Calculated properties

TaPd8 in I4/mmm by r2SCAN+rVV10 -> density of states within about 0.2 eV of the Fermi energy 0.694 states/eV per atom
Li8O8SnTi in Amm2 by r2SCAN -> volume per atom 10.1 Å3/atom